Computed values

At the TPSS level, titanium-site magnesium in N2ScTi (space group Pmmn) (1 in 8) shows an electronic DOS in a window of about ±0.4 eV centered on the Fermi energy of 0.254 states/eV per atom. According to PBE, GeN4Si2 (space group Pm) has a formation energy of -0.72 eV/atom. According to PBEsol, a neutral vacancy on the cadmium sublattice in ordered Mg0.5Cd0.5S0.5Se0.5 (space group Pmm2) (32-atom cell, from the pure elements) has an E_form of 3.72 eV. At the SevenNet-l3i5+D3(BJ) (machine-learned potential) level, the (11-20) surface of LaYO3 (space group P3m1) (3.8 Å film) shows a specific surface energy of 1.14 J/m².